Computed values

| Crystal | Symmetry | Functional | Result |
|---|---|---|---|
| (HClO)(Cl2O) | P21 | r2SCAN+D4 | mass density 1.77 g/cm3; energy relative to the most stable decomposition products 241 meV per atom |
| LiSiAsTe | Pca21 | r2SCAN+rVV10 | mass density 3.99 g/cm3; energy relative to the most stable decomposition products 47 meV per atom; cohesion energy 3.47 eV per atom |
| Sr2Mn2BiAs3 | Cm | r2SCAN | magnetization M 0.0 μB/atom |
| NbSiN3 | P3m1 | r2SCAN+rVV10 | computed E_gap 2.2 eV |
| Hf2TiO6 | P21/c | PBE | mean atomic volume 12 A^3/atom |
| AgCuBr2 | P-42m | r2SCAN+rVV10 | magnetization M 0.0 μB/atom |
| KCuMn3Se4 | Cmme | r2SCAN | mass density 4.08 g/cm3; cohesion energy 3.65 eV per atom |
| CaCO3 | R3m | HSE06 | computed min. direct gap 6.45 eV |